trigonal GeSn (space group P3m1, No. 156), P-for-Ge substitution (site 2 of 3), 1/12 substitution | LDA | near-Fermi-level density of states (DOS, window half-width ≈ 0.4 eV) 0.176 states/eV per atom